tetragonal Y₂Mn₂O₃Se₂ in #139 was studied in DFT (r2SCAN), where its volume equals 17 Å^3/atom.